DFT results

1. CsRbCO<sub>3</sub> (C2/c): r²SCAN shifted to the HSE06 gap long-wavelength limit of the optical refractive index n<sub>∞</sub> 1.60, ε<sub>∞</sub> 2.55, RI at 589 nm 1.61, Δn (long-wavelength limit) 0.096, birefringence value (Δn) at λ = 589 nm 0.102, Abbe's number 62
2. KTb(C<sub>2</sub>O<sub>4</sub>)(SO<sub>4</sub>)·H<sub>2</sub>O (P2<sub>1</sub>/c): r²SCAN+rVV10 shifted to the HSE06 gap long-wavelength limit of the optical refractive index n<sub>∞</sub> 1.64, ε<sub>∞</sub> 2.70, RI at 589 nm 1.66, Δn (long-wavelength limit) 0.040, birefringence value (Δn) at λ = 589 nm 0.046, Abbe's number 58
3. MgCrF5 (Immm): r²SCAN+U shifted to the HSE06 gap long-wavelength limit of the optical refractive index n<sub>∞</sub> 1.46, ε<sub>∞</sub> 2.13, RI at 589 nm 1.47, Δn (long-wavelength limit) 0.015, birefringence value (Δn) at λ = 589 nm 0.016, Abbe's number 72
4. C<sub>8</sub>H<sub>12</sub>N<sub>2</sub>O<sub>3</sub> (P2<sub>1</sub>): r²SCAN+rVV10 shifted to the HSE06 gap long-wavelength limit of the optical refractive index n<sub>∞</sub> 1.63, ε<sub>∞</sub> 2.67, RI at 589 nm 1.65, Δn (long-wavelength limit) 0.139, birefringence value (Δn) at λ = 589 nm 0.150, Abbe's number 54
5. KNa<sub>2</sub>P<sub>3</sub>O<sub>6</sub>N<sub>3</sub>H<sub>3</sub>·2H<sub>2</sub>O (P-1): r²SCAN shifted to the HSE06 gap long-wavelength limit of the optical refractive index n<sub>∞</sub> 1.57, ε<sub>∞</sub> 2.47, RI at 589 nm 1.58, Δn (long-wavelength limit) 0.025, birefringence value (Δn) at λ = 589 nm 0.025, Abbe's number 73
6. K<sub>2</sub>NiRh<sub>2</sub>O<sub>6</sub> (C2/m): r²SCAN+U shifted to the HSE06 gap long-wavelength limit of the optical refractive index n<sub>∞</sub> 2.83, ε<sub>∞</sub> 8.02, RI at 589 nm 2.90, Δn (long-wavelength limit) 1.334, birefringence value (Δn) at λ = 589 nm 2.544, photon energy hν at the 1 per micron onset of direct absorption 1.26 eV
7. GaCrSbO6 (P42nm): r²SCAN+U shifted to the HSE06 gap long-wavelength limit of the optical refractive index n<sub>∞</sub> 2.25, ε<sub>∞</sub> 5.06, RI at 589 nm 2.46, Δn (long-wavelength limit) 0.058, birefringence value (Δn) at λ = 589 nm 0.058, photon energy hν at the 1 per micron onset of direct absorption 2.35 eV
8. Cu<sub>2</sub>FeCrO<sub>4</sub> (P-3m1): r²SCAN+U shifted to the HSE06 gap long-wavelength limit of the optical refractive index n<sub>∞</sub> 2.53, ε<sub>∞</sub> 6.41, RI at 589 nm 2.79, Δn (long-wavelength limit) 0.160, birefringence value (Δn) at λ = 589 nm 0.220, photon energy hν at the 1 per micron onset of direct absorption 1.76 eV
9. CdThMo<sub>3</sub>O<sub>12</sub> (P6<sub>3</sub>/m): r²SCAN shifted to the HSE06 gap long-wavelength limit of the optical refractive index n<sub>∞</sub> 2.00, ε<sub>∞</sub> 4.02, RI at 589 nm 2.05, Δn (long-wavelength limit) 0.026, birefringence value (Δn) at λ = 589 nm 0.028, Abbe's number 29
10. KN<sub>2</sub>SO<sub>2</sub>F<sub>5</sub> (P2<sub>1</sub>/m): r²SCAN+rVV10 shifted to the HSE06 gap long-wavelength limit of the optical refractive index n<sub>∞</sub> 1.57, ε<sub>∞</sub> 2.47, RI at 589 nm 1.59, Δn (long-wavelength limit) 0.217, birefringence value (Δn) at λ = 589 nm 0.241, Abbe's number 41
11. C<sub>11</sub>H<sub>24</sub>BrNO<sub>2</sub> (P-1): r²SCAN+rVV10 shifted to the HSE06 gap long-wavelength limit of the optical refractive index n<sub>∞</sub> 1.60, ε<sub>∞</sub> 2.55, RI at 589 nm 1.61, Δn (long-wavelength limit) 0.037, birefringence value (Δn) at λ = 589 nm 0.038, Abbe's number 56
12. CuCrTiS<sub>4</sub> (P2): r²SCAN shifted to the HSE06 gap long-wavelength limit of the optical refractive index n<sub>∞</sub> 3.66, ε<sub>∞</sub> 13.4, RI at 589 nm 3.80, Δn (long-wavelength limit) 0.246, birefringence value (Δn) at λ = 589 nm 0.960, photon energy hν at the 1 per micron onset of direct absorption 1.15 eV
13. Ba<sub>2</sub>Zn<sub>2</sub>ClF<sub>7</sub> (P2<sub>1</sub>/m): r²SCAN shifted to the HSE06 gap long-wavelength limit of the optical refractive index n<sub>∞</sub> 1.59, ε<sub>∞</sub> 2.54, RI at 589 nm 1.61, Δn (long-wavelength limit) 0.035, birefringence value (Δn) at λ = 589 nm 0.037, Abbe's number 70
14. Rb<sub>2</sub>HgF<sub>5</sub> (C2/c): r²SCAN shifted to the HSE06 gap long-wavelength limit of the optical refractive index n<sub>∞</sub> 1.60, ε<sub>∞</sub> 2.55, RI at 589 nm 1.68, Δn (long-wavelength limit) 0.167, birefringence value (Δn) at λ = 589 nm 0.409, photon energy hν at the 1 per micron onset of direct absorption 1.56 eV
15. AgVP<sub>2</sub>O<sub>7</sub> (P2<sub>1</sub>/c): r²SCAN+U shifted to the HSE06 gap long-wavelength limit of the optical refractive index n<sub>∞</sub> 1.77, ε<sub>∞</sub> 3.12, RI at 589 nm 1.79, Δn (long-wavelength limit) 0.034, birefringence value (Δn) at λ = 589 nm 0.041, Abbe's number 34
16. Rb2PbUS4 (P2/m): r²SCAN+rVV10 shifted to the HSE06 gap long-wavelength limit of the optical refractive index n<sub>∞</sub> 2.23, ε<sub>∞</sub> 4.98, RI at 589 nm 2.34, Δn (long-wavelength limit) 0.186, birefringence value (Δn) at λ = 589 nm 0.252, photon energy hν at the 1 per micron onset of direct absorption 2.77 eV
17. CaMo<sub>2</sub>O<sub>7</sub> (P2<sub>1</sub>): r²SCAN shifted to the HSE06 gap long-wavelength limit of the optical refractive index n<sub>∞</sub> 1.82, ε<sub>∞</sub> 3.31, RI at 589 nm 1.86, Δn (long-wavelength limit) 0.040, birefringence value (Δn) at λ = 589 nm 0.041, Abbe's number 28
18. Sc<sub>2</sub>VO<sub>4</sub>(AsO<sub>4</sub>) (I-4m2): r²SCAN shifted to the HSE06 gap long-wavelength limit of the optical refractive index n<sub>∞</sub> 2.02, ε<sub>∞</sub> 4.10, RI at 589 nm 2.07, Δn (long-wavelength limit) 0.155, birefringence value (Δn) at λ = 589 nm 0.167, Abbe's number 31
19. RbAl(SeO4)2 (P-3m1): r²SCAN shifted to the HSE06 gap long-wavelength limit of the optical refractive index n<sub>∞</sub> 1.60, ε<sub>∞</sub> 2.57, RI at 589 nm 1.62, Δn (long-wavelength limit) 0.009, birefringence value (Δn) at λ = 589 nm 0.011, Abbe's number 56
20. Sr<sub>8</sub>AuBi<sub>5</sub> (I-4): r²SCAN shifted to the HSE06 gap + spin-orbit coupling long-wavelength limit of the optical refractive index n<sub>∞</sub> 3.64, ε<sub>∞</sub> 13.3, RI at 589 nm 3.50, Δn (long-wavelength limit) 0.204, birefringence value (Δn) at λ = 589 nm 0.199, photon energy hν at the 1 per micron onset of direct absorption 0.72 eV
21. GdCl<sub>4</sub> (C2/m): r²SCAN+rVV10 shifted to the HSE06 gap long-wavelength limit of the optical refractive index n<sub>∞</sub> 1.72, ε<sub>∞</sub> 2.96, RI at 589 nm 1.75, Δn (long-wavelength limit) 0.153, birefringence value (Δn) at λ = 589 nm 0.167, Abbe's number 39
22. RbNp<sub>2</sub>F<sub>11</sub> (Ibam): r²SCAN shifted to the HSE06 gap long-wavelength limit of the optical refractive index n<sub>∞</sub> 1.47, ε<sub>∞</sub> 2.16, RI at 589 nm 1.48, Δn (long-wavelength limit) 0.049, birefringence value (Δn) at λ = 589 nm 0.049, Abbe's number 44
23. C<sub>15</sub>H<sub>20</sub>O<sub>2</sub> (Cc): r²SCAN+rVV10 shifted to the HSE06 gap long-wavelength limit of the optical refractive index n<sub>∞</sub> 1.64, ε<sub>∞</sub> 2.70, RI at 589 nm 1.67, Δn (long-wavelength limit) 0.123, birefringence value (Δn) at λ = 589 nm 0.139, Abbe's number 35
24. Ag<sub>2</sub>MnSnS<sub>4</sub> (I-4): r²SCAN shifted to the HSE06 gap long-wavelength limit of the optical refractive index n<sub>∞</sub> 2.50, ε<sub>∞</sub> 6.25, RI at 589 nm 2.82, Δn (long-wavelength limit) 0.016, birefringence value (Δn) at λ = 589 nm 0.045, photon energy hν at the 1 per micron onset of direct absorption 1.83 eV
25. BaMnUO<sub>6</sub> (P312): r²SCAN+U shifted to the HSE06 gap long-wavelength limit of the optical refractive index n<sub>∞</sub> 2.08, ε<sub>∞</sub> 4.31, RI at 589 nm 2.15, Δn (long-wavelength limit) 0.178, birefringence value (Δn) at λ = 589 nm 0.208, Abbe's number 19
26. Rb6O(PO4)Cl (F-43m): r²SCAN shifted to the HSE06 gap long-wavelength limit of the optical refractive index n<sub>∞</sub> 1.59, ε<sub>∞</sub> 2.54, RI at 589 nm 1.63, Abbe's number 18, photon energy hν at the 1 per micron onset of direct absorption 3.11 eV, calculated absorption edge offset above E<sub>g</sub> 0.11 eV
27. SnF<sub>3</sub> (Fm-3m): r²SCAN shifted to the HSE06 gap long-wavelength limit of the optical refractive index n<sub>∞</sub> 1.54, ε<sub>∞</sub> 2.39, RI at 589 nm 1.58, Abbe's number 20, photon energy hν at the 1 per micron onset of direct absorption 4.70 eV, calculated absorption edge offset above E<sub>g</sub> 0.56 eV
28. FrLi<sub>2</sub>I<sub>3</sub> (P-4m2): r²SCAN+rVV10 shifted to the HSE06 gap long-wavelength limit of the optical refractive index n<sub>∞</sub> 1.84, ε<sub>∞</sub> 3.38, RI at 589 nm 1.88, Δn (long-wavelength limit) 0.002, birefringence value (Δn) at λ = 589 nm 0.002, Abbe's number 27
29. C<sub>16</sub>H<sub>8</sub>In<sub>2</sub>O<sub>10</sub> (I4<sub>1</sub>22): r²SCAN+rVV10 shifted to the HSE06 gap long-wavelength limit of the optical refractive index n<sub>∞</sub> 1.47, ε<sub>∞</sub> 2.15, RI at 589 nm 1.50, Δn (long-wavelength limit) 0.133, birefringence value (Δn) at λ = 589 nm 0.154, Abbe's number 18
30. C<sub>8</sub>H<sub>12</sub>O<sub>4</sub>S (P2<sub>1</sub>): r²SCAN+rVV10 shifted to the HSE06 gap long-wavelength limit of the optical refractive index n<sub>∞</sub> 1.63, ε<sub>∞</sub> 2.67, RI at 589 nm 1.65, Δn (long-wavelength limit) 0.094, birefringence value (Δn) at λ = 589 nm 0.099, Abbe's number 58
31. CeAg2TeO6 (R-3): r²SCAN shifted to the HSE06 gap long-wavelength limit of the optical refractive index n<sub>∞</sub> 2.21, ε<sub>∞</sub> 4.88, RI at 589 nm 2.34, Δn (long-wavelength limit) 0.070, birefringence value (Δn) at λ = 589 nm 0.101, Abbe's number 8.8
32. Ac<sub>2</sub>NiO<sub>4</sub> (I4/mmm): r²SCAN+U shifted to the HSE06 gap long-wavelength limit of the optical refractive index n<sub>∞</sub> 2.10, ε<sub>∞</sub> 4.42, RI at 589 nm 2.15, Δn (long-wavelength limit) 0.034, birefringence value (Δn) at λ = 589 nm 0.036, Abbe's number 34